Calculated properties

* Lu1 O8 P1 Sb1 Y1 [I-4m2, tetragonal], on the lattice of YLuPAsO8: r2SCAN lowest optical phonon frequency at Γ (imaginary shown as negative) -66.41 1/cm, one-third of the trace of the high-frequency dielectric tensor 3.432, mean long-wavelength refractive index 1.853, double refraction (n_e − n_o) 0.097
* Rb2Pt [Fm-3m], on the lattice of Cs2Pt: TASK calculated direct gap E_g,dir 2.546 eV